Computed values

Q: What does HSE06 on r2SCAN geometries give for an H atom (neighbours Zn at 1.68 Å (which has 3 O), Ga at 1.69 Å (4 O); nearest O at 2.33 and 2.41 Å) at an O vacancy with one H 2.5 Å away (charge 0; as H on metal; the missing O was bonded to 1 In, 1 Ga and 1 Zn; the metals nearest to the vacant site are In at 2.0 Å, Zn at 2.2 Å, In at 2.6 Å, Ga at 3.1 Å and Zn at 3.1 Å) in low-density a-InGaZnO4 (ρ = 5.24 g/cm³) (remark: not checked against measurements; a learned potential made the glass; this form is never the stable one in HSE06)?
A: The ¹H Fermi contact hyperfine coupling is 31.7 MHz, the smallest-magnitude eigenvalue of the ¹H hyperfine matrix is 29.5 MHz, the ¹H hyperfine coupling tensor principal component (intermediate in magnitude) is 30.0 MHz and the largest-magnitude principal value of the ¹H hyperfine tensor is 35.7 MHz.